Simulation summary

formula & space group & functional & elastic tensor component C$_{33}$ [GPa] & elastic tensor component C$_{44}$ [GPa] & ν (Hill average) & v$_L$ (polycrystal) [km/s] & transverse wave speed c$_T$ in a polycrystalline solid [km/s] & Θ$_D$ (elastic) [K] \\
\hline
Sr$_3$Nb$_2$TiO$_9$ & No. 164 & PBEsol & 289.6 & 116.5 & 0.276 & 7.485 & 4.163 & 593.5 \\